According to r2SCAN-D4/SMD//B3LYP-D4, the aqueous H₂O + Si(OH)₃(OSi(OSiH₃)₃) reaction that gives Si(OH)₄ + Si(OH)(OSiH₃)₃ (undissociated molecules at 1 mol/L in pure water, no explicit solvent) (remark: checked against only a few measurements) has a free-energy change ΔG from reactants to products at 25 °C of 3.6 kJ mol⁻¹. At the PBEsol on r2SCAN+rVV10 geometries level, a (001) superlattice of rock-salt MgO and ZnO (1 and 1 cation planes in turn, stress-free, space group P4/mmm, pseudocubic axes a ≤ b) (remark: not checked against measurements) shows an average a-axis dynamical effective charge of magnesium of 2.00 e, a ⟨Z*_bb⟩ of Mg of 2.00 e, an average Born effective charge of Mg along the c axis of 2.03 e, an average a-axis dynamical effective charge of zinc of 2.36 e, a ⟨Z*_bb⟩ of Zn of 2.36 e and an average Born effective charge of Zn along the c axis of 2.35 e. At the r²SCAN level, an In atom (bonded to 6 O; to 5 O without the defect; 3.17 Å from the defect) at an O vacancy (charge +2; the missing O was bonded to 3 In; nearest metals In at 2.1 Å, In at 2.3 Å, In at 2.4 Å, In at 3.0 Å and In at 3.2 Å) in amorphous multicomponent oxide with In, Ga and Zn cations in a mole ratio of 5:1:6 (remark: not checked against measurements; a learned potential made the glass; without the cell's charged background, about 0.2 eV higher per unit of positive charge; with the core hole its sign may differ) shows an initial-state In 1s core-level binding energy shift relative to the In average in the defect-free film of 0.21 eV and an initial-state In 1s core-level shift (CLS) from the same atom's binding energy in the pristine structure of -0.01 eV. According to BEEF-vdW on rev-vdW-DF2 geometries, an ordered monolayer of the alcohol C12H26O (R-OH → RO* + H*, R = dodecyl, H* on a surface anion) on bare RuO2(110) (5.1 molecules per nm², 2 per cell) (remark: not checked against measurements; r2SCAN+rVV10's magnetism here may be an artefact) has a work function of the bare surface of 5.78 eV. At the r2SCAN ΔSCF on r2SCAN+rVV10 geometries level, a C atom (in C12H29N3Ta; bonded to 3 H and C; one of 7 alike) of the adsorbed product of the step O-H* + Ta(NtBu)(NEt2)3 → O-Ta(NtBu)(NEt2)2* + HNEt2 on hydroxylated monoclinic ZrO₂(-111) surface (4.5 bridging OH/nm²) (coverage 0.75 per nm²) (remark: its lab check passed, but had no case like this; the product may have lower forms) shows a C 1s core-level binding energy (CLBE, from the surface's pre-adsorption vacuum level, aligned to one measured peak) of 289.27 eV. At the DD-PBE0 on HSE06 geometries level, a F_O-N_O pair in zircon (ZrSiO₄) (charge -1, spin 1/2, about Cs symmetry, nucleus: Si with 4 O at 1.61 to 1.63 Å, 3.67 Å from the atom with the most spin, mean of 2 alike) (remark: this charge is never the stable one; the isotropic part lacks core polarization) shows an A_iso(²⁹Si) of -0.17 MHz and an anisotropic ²⁹Si hyperfine constant b (A∥ = a + 2b) of -0.58 MHz. According to HSE06, an Al_Si-C_Si pair in 4H-SiC (4H polytype, charge 0, spin 1/2, on the quasi-cubic site of Si and the quasi-cubic site of Si, about C1 symmetry, nucleus: C with 4 C at 1.59 to 1.68 Å, part of the defect, 1.59 Å from the atom with the most spin) has a ¹³C hyperfine tensor eigenvalue with the smallest absolute value of -15.7 MHz, a middle principal component of the carbon-13 HFC tensor (ordered by magnitude) of -18.7 MHz, a largest-magnitude principal component of the carbon-13 HFC tensor of -19.6 MHz and a core contribution to A_iso(¹³C) of 0.89 MHz. At the r2SCAN on HSE06 geometries level, Hf on Si's site next to P on Si's site in beta-Si3N4 in P63/m (charge 0, spin 1/2, about C1 symmetry, nucleus: N with 3 Si at 1.73 to 1.76 Å, 3.17 Å from the atom with the most spin) (remark: this charge is never the stable one) shows a ¹⁴N NQCC of -1.99 MHz and a net unpaired spin inside the atomic Voronoi polyhedron of 0.073 electrons. According to r2SCAN+rVV10, the etch step (*Ge)(*GeH)2Ge• + HF(g) → (*Ge)(*GeH)2GeF + H(g) (the dangling bond taking F from HF) on Ge(110) with a full layer of H, one on each top Ge atom (1.36 nm² cell) has a difference in zero-point vibrational energy between the separated products and the separated reactants of -0.20 eV. According to r²SCAN, a Zn atom (with a share of the trapped electrons; neighbours O at 2.03 and 2.10 Å; H at 1.58 Å; nearest metal Zn at 2.66 Å; 1.28 Å from the defect) at an O vacancy holding one H (charge -1; as H on metal; the missing O was bonded to 1 In and 3 Zn; nearest metals Zn at 1.3 Å, In at 2.0 Å, Zn at 2.1 Å, Zn at 2.3 Å and Zn at 3.1 Å) in a-InZnO (In:Zn = 1:3) (remark: such values missed their lab check; a learned potential made the glass; it may ionize in a larger cell; metals trap two of the electrons, and in HSE06 such forms are almost never as stable as charge +1) has a ⁶⁷Zn quadrupole coupling constant (C_Q) of -26.3 MHz and a η (EFG) of 0.76. According to PBEsol ΔSCF on HSE06+D3(BJ) geometries, an O atom (bonded to 3 Hf at 1.99 to 2.12 Å; 3.9 Å from the defect's centre; 3.3 Å into the amorphous HfO2 from the interface) at an O vacancy (charge +2; 2.1 Å into the amorphous HfO2 from the interface) in a stack of amorphous HfO₂ on single-layer WS₂ (remark: atoms' shifts narrowly missed their lab check; one small model of the interface; includes a wider rearrangement of the stack) has an O 1s chemical shift from the average binding energy in the bulk-like region of the amorphous HfO₂ in the absence of the defect of 0.78 eV, an oxygen 1s chemical shift excluding final-state screening, referred to the average photoemission line inside the amorphous HfO₂ film without the defect of 0.71 eV and an O 1s CLS, screening part (ref. mean line inside defect-free a-HfO₂) of 0.07 eV. According to PBEsol on HSE06 geometries, Hg_Ga in monoclinic Ga₂O₃ (charge +1, spin 1, on the Ga site with 6 O at a mean 2.00 Å, about Cs symmetry, nucleus: O with 2 Ga at 1.83 Å and 1 Hg at 2.09 Å, 2.09 Å from the atom with the most spin) has a Fermi contact hyperfine coupling a_iso of ¹⁷O of -29.8 MHz, a ¹⁷O anisotropic HFCC A_aniso (A∥ = A_iso + 2A_aniso) of -13.1 MHz, a C_Q(¹⁷O) of 8.43 MHz and a net unpaired spin inside the atomic Voronoi polyhedron of 0.161 electrons. At the HSE06 on r2SCAN+rVV10 geometries level, layered hexagonal (held flat) AlN with Zn on 8.33% of the cation sites and Ge on 8.33% of the cation sites (stress-free, one quasi-random Al40Zn4Ge4N48 cell) (remark: not checked against measurements) shows a valence band edge relative to the wurtzite VBM, with levels aligned at the anions of 0.61 eV and a conduction band minimum relative to that of the wurtzite phase, anion-aligned of 0.13 eV. According to CCSD(T)//ωB97X-D3(BJ), the gas-phase dissociative electron attachment e⁻ + Mo(CO)(PMe3) → Mo(CO)⁻ + PMe3 (remark: not checked against measurements; some of this molecule's thresholds have a large triples correction; a ground state's spin is unsure) has a thermodynamic energy threshold E_thr at 0 K of 0.71 eV. At the PBEsol ΔSCF on r2SCAN+rVV10 geometries level, an N atom (in C6H20N4Ta; bonded to 2 C and Ta; one of 2 alike) of the adsorbed product of the step O-Ta(NMe2)4* + NH3 → O-Ta(NH2)(NMe2)3* + HNMe2 (earlier: Ta(NMe2)5 binds at O-H and loses NMe2 as HNMe2) on α-cristobalite SiO2(101) with 4.9 single silanols per nm² (coverage 0.61 per nm²) (remark: not checked against measurements; the product may have lower forms) shows a N 1s BE shift, ref. N bonded to 2 C and Ta in gaseous Ta(NMe2)5, averaged over 5 such atoms of 0.80 eV. At the PBEsol ΔSCF on r2SCAN geometries level, a Nb_Hf-Y_Hf pair in monoclinic HfO₂ (charge 0, atom: O with 1 Nb at 1.89 Å, 1 Hf at 2.17 Å and 1 Y at 2.24 Å, 1.9 Å from the defect) (remark: such values missed their lab check) shows an O 1s core-level shift relative to the same site in the perfect crystal of 0.15 eV and an O 1s core-level shift with respect to the site-averaged pristine bulk value of -0.09 eV. According to HSE06-D3//r2SCAN+rVV10, SiH₂Cl₂ adsorbed on hydroxylated tetragonal SrTiO₃(001), SrO-terminated, with 3.3 OH bridging two Sr and 3.3 lattice OH per nm² (coverage 0.83 per nm², reacted: split into SiH2Cl (on O and Sr) and Cl (on Sr), 1 Si-Cl bond opened) (remark: not checked against measurements; the real surface's reconstruction is left out; the surface is metastable, as it has a lower form; other products may be lower) has a reactive adsorption energy relative to the gas-phase molecule (negative = exothermic) of -2.87 eV. According to r²SCAN, extra H atom at an interstitial site near the amorphous HfO₂/amorphous Al₂O₃ interface (1.1 Å into the amorphous Al2O3 from interface 1, bonded to 1 O at charge +1, bonded to 1 Al + 1 Hf at charge -1) (remark: one site in one model; shallow levels aren't counted; its depth differs with its charge) has an equilibrium trap charge state with E_F at E_v of a-HfO₂ of 1 e and a q at E_F = E_CBM of amorphous HfO₂ of -1 e. According to r2SCAN+rVV10, a C atom (in C2H3O2; bonded to 3 H and C) of reacted acetic acid (split into C2H3O2 (on Y) and H (on O)) on Y₂O₃(111) (bixbyite, hydroxylated, bridging OH: 3.1 nm⁻²) (coverage 0.52 per nm²) (remark: other products may be lower) has a C–H bond length of 1.09 Å, a C-C bond distance of 1.51 Å and a height above the topmost non-hydrogen atom of the adsorbate-free surface of 2.5 Å. According to r2SCAN molecular dynamics, the recoil ejection of TiO from the surface of TiN(100) with O on N sites, 11.2 per nm², starting from the bare surface (kick along the outward normal to the group TiO as a whole with ligands that it shared with its neighbours, which has 4 Ti-O and 3 O-Ti bonds to the surface and whose Ti lies 0.88 Å below the highest atom, 0.71 nm² cell at 0 K) (remark: not checked against measurements) has an estimated residual outward kinetic energy of Ti after escape, for a recoil energy of 7.328 eV of 0.16 eV, an estimated residual outward kinetic energy of Ti after escape, for a recoil energy of 7.731 eV of 0.24 eV and an estimated final outward KE of escaped TiO following a recoil of 12.8 eV of 5.26 eV. According to HSE06 ΔSCF on r2SCAN geometries, an In atom (neighbours O at 2.14, 2.19, 2.23, 2.27 and 2.50 Å; H at 1.79 Å; nearest metal In at 3.30 Å; 1.79 Å from the defect) at interstitial H (charge -1; as H on metal; nearest metals In at 1.8 Å, In at 2.2 Å, In at 2.8 Å, In at 3.0 Å and In at 3.3 Å) in a-InZnO (In:Zn = 5:1) (remark: not checked against measurements; a learned potential made the glass; the structure isn't a minimum in HSE06; usually not the lowest form at this charge; without the cell's charged background, about 0.2 eV higher per unit of positive charge) has an In 3d binding energy relative to the average for indium in the defect-free film of -0.11 eV. At the HSE06 on r2SCAN+rVV10 geometries level, a single sheet of InS in the GaSe structure type on a polar single sheet of In₂S₃ in the α-In₂Se₃ structure type (1×1 on 1×1 cells, the polar layer strained to fit, the polar layer's dipole away from GaSe-type InS, which lies on its sixfold side) (remark: not checked against measurements) shows a valence band offset (GaSe-type InS's edge minus the polar layer's) of 0.851 eV, a valence band edge of GaSe-type InS relative to the vacuum below the polar layer of -5.191 eV, a conduction band offset (GaSe-type InS's edge minus the polar layer's) of 1.323 eV and a conduction band edge of GaSe-type InS relative to the vacuum below the polar layer of -2.598 eV. According to HSE06, Cl on O's site in amorphous In-Ga oxide (In:Ga = 1:5) (mean over sites) (remark: a learned potential made the glass; not checked against measurements; some of its traps are shallow in r2SCAN, and may ionise in a larger cell) has a (+1/-1) thermodynamic transition level below the conduction band edge of -0.53 eV. According to LC-ωPBE-D3(BJ)/SMD//B3LYP-D4, the breaking of the Si-N bond by F⁻(aq) in silicon nitride modeled as the cluster SiF₃-N(SiH₃)₂ (4 further explicit waters, etchant at 1 mol/L, associative path) (remark: this method missed its lab check) has a free energy of the Si–N bond-breaking transition state TS4 relative to the isolated reactants at 25 °C of -28.6 kJ mol⁻¹ and a G(product complex) − G(separated reactants) at 25 °C of -52.9 kJ mol⁻¹.